Calculated properties

Formula; Space group; Method; Result
Sc2InAlN4; R-3m; PBEsol on HSE06 bands + SOC; "hole mobility at 300 K (in the basal plane) 70.87 cm²/(V s); hole mobility at 300 K (along c) 251.3 cm²/(V s); hole mobility at 300 K (along the stress) 251.3 cm²/(V s); hole mobility at 300 K (across the stress, on average) 70.87 cm²/(V s)"
YTeH; P-6m2; PBEsol on HSE06 bands + SOC; "hole mobility at 300 K (in the basal plane) 712.0 cm²/(V s); hole mobility at 300 K (along c) 194.7 cm²/(V s); hole mobility at 300 K (along the stress) 194.7 cm²/(V s); hole mobility at 300 K (across the stress, on average) 712.0 cm²/(V s)"
Ge2SeTe; R3m; PBEsol on HSE06 bands + SOC; "hole mobility at 300 K (in the basal plane) 196.5 cm²/(V s); hole mobility at 300 K (along c) 117.1 cm²/(V s); hole mobility at 300 K (in the strained plane, on average) 196.5 cm²/(V s); hole mobility at 300 K (normal to the strained plane) 117.1 cm²/(V s)"
ScAl2N3; I-4m2; PBEsol on HSE06 bands + SOC; "hole mobility at 300 K (in the basal plane) 18.81 cm²/(V s); hole mobility at 300 K (along c) 28.42 cm²/(V s); hole mobility at 300 K (along the stress) 28.42 cm²/(V s); hole mobility at 300 K (across the stress, on average) 18.81 cm²/(V s)"